{"formula": "Lu2TaNbO8", "sg": "Immm", "xc": "PBEsol", "calculated band gap [eV]": 2.4}
{"formula": "Nb₃CP₂", "sg": "R32", "xc": "PET-OMat-S (machine-learned potential)", "G_Hill [GPa]": 99.58, "Hill-averaged Young's modulus [GPa]": 256.0, "single-crystal elastic constant C11 [GPa]": 286.9, "single-crystal elastic constant C12 [GPa]": 118.4, "single-crystal elastic constant C13 [GPa]": 157.3, "single-crystal elastic constant C33 [GPa]": 380.9}
{"formula": "Ni6TaGeSi", "sg": "P-6", "case": "on the lattice of Pt6TaGeSi", "xc": "LDA", "density of states within about 0.2 eV of the Fermi energy [states/eV per atom]": 0.528}
{"formula": "CdCoO2", "sg": "P-4m2", "xc": "LDA", "remark": "not the ground state", "single-crystal elastic constant C12 [GPa]": 151.4, "single-crystal elastic constant C13 [GPa]": 130.1, "single-crystal elastic constant C33 [GPa]": 118.1, "single-crystal elastic constant C44 [GPa]": 9.16, "maximum site-projected spin moment [μ_B]": 2.500, "νH": 0.457}
{"formula": "α-Ga₂O₃", "sg": "R3̄c", "case": "uniaxial strain ε = +1.5% along [11̄00]", "xc": "PBE", "remark": "doubtful", "hole effective mass (harmonic mean over directions) [m_0]": 1.399}
{"formula": "In2GaAl3N6", "sg": "P31m", "xc": "r²SCAN", "hole effective mass (harmonic mean over directions) [m_0]": 0.521}
{"formula": "CdCl2-type NiCl₂", "case": "under biaxial strain of -2% in the (0001) plane", "measured": "unstrained NiCl2 (CdCl2 type, R-3m): ordered moment 2.11 μB (for Ni)", "xc": "PBE+D3(BJ)", "hole effective mass (harmonic mean over directions) [m_0]": 1.183, "maximum site-projected spin moment [μ_B]": 1.435, "strain energy Es [meV/atom]": 6.550, "average in-plane stress (σxx + σyy)/2 (tensile > 0) [GPa]": -2.556}
{"formula": "LaLuGeI₂", "case": "atomically thin sheet, under an in-plane biaxial strain of +1.2%", "xc": "HSE06@PBE", "remark": "doubtful", "VBM depth below vacuum [eV]": 4.7}
{"formula": "TaVMoO₈", "sg": "Cm", "case": "uniaxial strain ε = +2% along [001]", "xc": "r²SCAN", "largest V–ligand distance in the first coordination shell [angstrom]": 1.721, "average strain perpendicular to the loading direction [%]": -0.372}
{"formula": "CrZnSe₂", "sg": "P3m1", "xc": "PBEsol", "calculated band gap [eV]": 0.0}
{"formula": "TaPtS2Se2", "sg": "P-3m1", "case": "+1% biaxial strain in the (0001) plane", "xc": "PBE", "calculated band gap [eV]": 0.0}
{"formula": "Pt₅InSi", "sg": "P4/mmm", "xc": "PBE", "density of states within about 0.2 eV of the Fermi energy [states/eV per atom]": 0.439}